Calculated properties

Measurements on MnO(OH) (feitknechtite (β), P-3m1) find a refractive index of 2.055 (at 589 nm, in the basal plane) and a refractive index of 1.95 (at 589 nm, along c).
Q: What does r2SCAN+U shifted to the HSE06 gap give for MnO(OH) (Pnma)?
A: The index of refraction along a at a wavelength of 589 nm is 1.95, the n_b(589 nm) is 2.31 and the c-axis refractive index at 589 nm is 2.12.

Q: What does DFT-r2SCAN give for CoRhPt6 (P4/mmm)?
A: The worst-axis resistivity scaling figure of merit ρ_0 × λ is 7.53 ×10⁻¹⁶ Ω m² and the spin polarization P of the electric current is 5 %.

Task: estimate the DFT-r2SCAN result for Ca3RuC4 (C2/m).
Answer: CIE 1976 lightness 69, CIELAB a* 0.00, yellowness (b*) 0.00 and C* value in CIELAB color space 0.00

Task: estimate the DFT-r2SCAN result for Ba2SrSi6 (P6/mmm).
Answer: Ba 5d PDOS at E_F (states/eV/Ba atom) 0.54, Sr 4d PDOS at E_F (states/eV/Sr atom) 0.46 and Si 3p PDOS at E_F (states/eV/Si atom) 0.35

Task: estimate the DFT-r2SCAN result for YMgCu4 (F-43m).
Answer: unscreened Drude plasma energy 4.64 eV, position of the lowest plasmon resonance 10.16 eV, quasi-static Q_LSPR (−ε_1/ε_2) at 633 nm 0.87, opaque-surface solar absorptance α_sol 33 %, visible transmittance T_vis at a film thickness of 10 nm 34 % and mean imaginary part of the interband dielectric function from 800 to 2500 nm 51

Q: What does r2SCAN+U give for K3Mo(PO4)2 (P-3m1)?
A: The average electron effective mass is 2.70 m_e.

Task: estimate the DFT-r2SCAN result for Ti2Pt2SnGe (Pm).
Answer: hole effective mass along the b axis 1.0 m_e, m_h* (9° from a*) 1.3 m_e and valence-band hole effective mass at an angle of 9° to c 1.6 m_e

Q: What does DFT-r2SCAN give for Sr2Pd4ZnGe3 (P-4m2)?
A: The shear modulus is 25.6 GPa, the Young's modulus is 70.3 GPa, the Poisson ratio (ν) is 0.37, the density is 7.45 g/cm^3, the inverse volume compressibility is 92.6 GPa and the universal anisotropic index is 1.4.

Task: estimate the r2SCAN+U result for Na2SrV3O9 (P2_1/c).
Answer: conduction-band density-of-states effective mass 12 m_e, 300 K effective density of conduction-band states N_C 1e+21 per cm³, gap to the next-higher conduction band in the same spin channel 0.00 eV, effective hole mass 40 m_e, valence band DOS mass 15 m_e and effective valence band density of states (300 K) 1.5e+21 per cm³

Task: estimate the r2SCAN+U+rVV10 result for Rb2CuMnBr6 (I4/mmm).
Answer: formation energy per atom -1.31 eV atom⁻¹

Task: estimate the DFT-r2SCAN result for CaY3Ni14 (R3m).
Answer: principal component of the electric field gradient at the calcium site 0.08 ×10²¹ V/m², Ca-site field-gradient asymmetry parameter 0.00, Ca quadrupolar coupling magnitude 0.076 MHz and highest NQR transition frequency for Ca 0.016 MHz

Task: estimate the r2SCAN+rVV10 result for Ag3Bi8S13 (C2/m).
Answer: Ag 4d PDOS at E_F (states/eV/Ag atom) 0.010, Bi 6s PDOS at E_F (states/eV/Bi atom) 0.005, Bi 6p PDOS at E_F (states/eV/Bi atom) 0.27 and S 3p PDOS at E_F (states/eV/S atom) 0.045